DFT results

| compound | case | functional | remark | result |
|---|---|---|---|---|
| magnesium solute at the Σ9 (221)[1-10] coincidence-site-lattice symmetric tilt boundary in bcc molybdenum | one segregated atom for every 0.89 nm² of boundary | DFT-r2SCAN | only its sign was checked against measurements | Rice-Wang change in work of separation per solute atom, solute left in its as-cleaved position (negative if embrittling) -0.51 eV; segregation-induced change in ideal work of fracture per unit area, solute staying at its as-cleaved site -0.09 J m⁻² |
| orthorhombic Hf0.5Zr0.5O2(100) film on an amorphous SiO2 substrate | O atom (bonded to 2 Zr at 2.03 to 2.09 Å and 1 Hf at 2.23 Å; 2.2 Å from the defect's centre; 2.8 Å into the orthorhombic Hf0.5Zr0.5O2 from the interface) at an O vacancy (charge +2; 1.8 Å into the orthorhombic Hf0.5Zr0.5O2 from the interface) in a stack | PBEsol ΔSCF on HSE06 geometries | atoms' shifts narrowly missed their lab check; one small model of the interface; the alloy is an ordered stand-in | core-level O 1s binding-energy shift (relative to the mean line inside the orthorhombic Hf0.5Zr0.5O2 without the defect) 0.26 eV; initial-state part of the O 1s shift (relative to the mean line inside the orthorhombic Hf0.5Zr0.5O2 without the defect) 0.31 eV; core-hole screening contribution to the O 1s BE shift, referenced to the average over interior sites of defect-free o-Hf0.5Zr0.5O2 -0.05 eV |
| the gas-phase reaction SF → S + F | - | CCSD(T)//PBE0-D3(BJ) | not checked against measurements | bond dissociation enthalpy (BDE) at 298 K 339.5 kJ mol⁻¹ |
| the aqueous cleavage of the Ti-N bond of Ti(OH)3-NHTi(OH)3 (a cluster model of the oxidised surface of a nitride of Ti) by HBr | 3 further explicit waters, etchant at 1 mol/L, its parts already together, a path on which the metal first binds the new group | ωB97M-V/SMD//B3LYP-D4 | this method missed its lab check; includes the metal's uptake of water; the metal may hold too few waters; forms with a further bridge, which can be much lower, were left out | Gibbs free energy of the reactant complex relative to the separated reactants at 25 °C -52.2 kJ mol⁻¹; Gibbs free energy change from the separated reactants to the bond-intact intermediate bearing a new non-water ligand on the metal center at 25 °C -37.5 kJ mol⁻¹; Gibbs free energy of TS2 (Ti–N bond cleavage) relative to the separated reactants at 25 °C -17.5 kJ mol⁻¹; Gibbs free energy of the product complex relative to the separated reactants at 25 °C -74.5 kJ mol⁻¹ |
| amorphous In-Ga-Zn oxide (In:Ga:Zn = 5:1:6) | O atom (bonded to 1 In, 1 Ga and 1 Zn; 2.60 Å from the defect) at an O vacancy holding one H (charge +1; as H on metal; the missing O was bonded to 1 In, 1 Ga and 1 Zn; nearest metals Ga at 1.8 Å, In at 2.0 Å, Zn at 2.8 Å, In at 3.4 Å and Zn at 3.7 Å) | HSE06 on r2SCAN geometries | such values missed their lab check; a learned potential made the glass | ¹⁷O quadrupole coupling constant (C_Q) 5.18 MHz |
| Cl substituting for Cu at the metastable form of the coincidence interface of Al-terminated θ-CuAl2(001) with N-terminated WC-type TaN(0001) | area per solute 1.08 nm², supercell with 3:15 surface cells, rotation angle 15°, in-plane strains in TaN of 0.1% and -3.7% | RPBE | not checked against measurements; an idealized interface, with no sites tried inside the TaN; the clean interface may be only metastable; a lower structure may exist; the solute relaxes over 1 Å off that site | minimum segregation energy over all sites, relative to a substitutional site in bulk CuAl2 (negative if bound) -2.36 eV |
| amorphous SiO2 surface with OH at an areal density of 4.1 nm⁻² | C atom (in C12H31MoN4; bonded to 3 H and C; one of 6 alike) of reacted Mo(NtBu)2(NMe2)2 (turned into C12H31MoN4 (with H from the slab, on O)), adsorption density 0.34 nm⁻² | HSE06 ΔSCF on r2SCAN+rVV10 geometries | not checked against measurements; one small patch, and a learned potential made the glass; the surface is metastable, as it has a lower form; other products may be lower | core-level C 1s binding-energy shift (relative to C bonded to 3 H and C in gaseous Mo(NtBu)2(NMe2)2) -0.05 eV |
| clean Ag(111) | ordered monolayer of the thiol C2H6S (R-SH → RS* + ½ H2, R = ethyl) | rev-vdW-DF2 | not checked against measurements; without the metal adatoms that real thiolates bind; a small difference, which magnifies errors | differential reaction energy per molecule from 3.97 to 4.63 molecules/nm² (negative = favorable) -0.9 eV; differential reaction energy per molecule from 4.63 to 5.56 molecules/nm² (negative = favorable) -0.3 eV |
| α-alumina | Al-site Ge, [defect] = 1×10²⁰ cm⁻³, q = -1, ignoring scattering from mobile carriers | r2SCAN + T-matrix and Boltzmann transport | this method missed its lab check on dopants that give free carriers | mean phonon-defect scattering rate at 2 THz (mass perturbation only) 0.24 ns⁻¹; mean phonon-defect scattering rate at 3 THz (mass perturbation only) 1.6 ns⁻¹; mean phonon-defect scattering rate at 4 THz (mass perturbation only) 8.0 ns⁻¹; mean phonon-defect scattering rate at 6 THz (mass perturbation only) 140 ns⁻¹; mean phonon-defect scattering rate at 8 THz (mass perturbation only) 87 ns⁻¹; mean phonon-defect scattering rate at 12 THz (mass perturbation only) 39 ns⁻¹ |
| interstitial Zn in a bond-switching model of normal-density amorphous SiO2 | in charge state 0, mean value across supercells | r2SCAN+rVV10 on r2SCAN geometries | not checked against measurements; the glass is a bond-switching model | energy barrier to migrate 10 Å from the most stable site 1.00 eV |
| the aqueous equilibrium [LaF4(H2O)3]⁻ + F⁻ ⇌ [LaF5(H2O)]²⁻ + 2 H2O | - | ωB97M-V/SMD//B3LYP-D4 with 12 explicit outer waters | this method missed its lab check; the method's mean absolute error on like measurements is 1.8 log units | log10 K_assoc at T = 25 °C -5.0; Δ_rG° at 25 °C 28.3 kJ mol⁻¹ |
| low-density a-InGaZnO4 (ρ = 5.53 g/cm³) | O atom (bonded to 2 In, 1 Ga and 1 Zn; 3.58 Å from the defect) at interstitial H (charge -1; as a hydroxyl; nearest metals Zn at 2.4 Å, Ga at 2.5 Å, In at 2.5 Å, In at 2.8 Å and Ga at 3.2 Å) | DFT-r2SCAN | not checked against measurements; a learned potential made the glass; metals trap two of the electrons, and in HSE06 such forms are almost never as stable as charge +1; includes a lasting rearrangement of the glass; without the cell's charged background, about 0.2 eV higher per unit of positive charge; with the core hole its sign may differ | O 1s XPS binding energy shift (initial-state approximation) referenced to the mean of all O sites in the defect-free film 0.09 eV; initial-state ΔBE(O 1s) vs. the same atom without the defect 0.13 eV |
| amorphous Sc2O3 | reaction Sc-O + H2O → Sc-OH + H-O of one molecule with one Sc-O bond, at one 2.31 Å bond picked as typical, with the attacked Sc bonded to 7 O, and the leaving O to 4 Sc at angles of 90°, 100° and 132° to the bond | r2SCAN+rVV10 | a learned potential made the glass; other bonds change too | zero-point energy correction to the pre-reaction complex energy (relative to the free gas and the empty glass) 0.04 eV; ZPE(products) − ZPE(free reactant molecule) − ZPE(empty glass) 0.16 eV |
| gas-phase abstraction TiCpCl3 + CH3 → TiCpCl2 + CH3Cl | - | ωB97X-D3(BJ) | - | Hirshfeld partial charge on the Ti atom of the first product 0.36 e; r_C–Cl (new bond in product 2) 1.77 angstrom; Mayer bond order of the second product's new carbon–chlorine bond 0.97; q(C) (Hirshfeld, second product) -0.08 e |
| gaseous Pt(OH)2 | name: dihydroxoplatinum | binary-encounter-Bethe (BEB) theory on Hartree-Fock orbitals with an ωB97M-V threshold | not checked against measurements; its ionization threshold is unsure; Hartree-Fock's electronic state may differ from DFT's; a ground state's spin is unsure | electron-impact TICS at 10 eV 0.0144 Å²; electron-impact TICS at 12 eV 0.148 Å²; electron-impact TICS at 15 eV 0.856 Å²; electron-impact TICS at 20 eV 2.59 Å²; electron-impact TICS at 30 eV 5.34 Å²; electron-impact TICS at 50 eV 7.83 Å² |
| β-Si3N4 (0001) with surface densities of 6.0 nm⁻² for OH and 6.0 nm⁻² for NH | surface O atom (bonded to Si, and to Hf of the adsorbate; accepting an H bond from N; level with the adsorbate-free surface's top heavy atom) beside the adsorbed product of the step O-H* + Hf(NMe2)4 → O-Hf(NMe2)3* + HNMe2, adsorption density 0.67 nm⁻² | r2SCAN ΔSCF on r2SCAN+rVV10 geometries | its lab check passed, but had no case like this; the surface is metastable, as it has a lower form; the product may have lower forms | O 1s core-level binding energy (CLBE, from the surface's pre-adsorption vacuum level, aligned to one measured peak) 536.32 eV |